DFT results

NbTa₂Mo₆ [P3̄1m] by PBEsol -> calculated band gap 0.00 eV
RbK₂LaBr₆ [R3], +1% biaxial strain parallel to (0001), zero out-of-plane strain by N12-SX -> calculated band gap 5.80 eV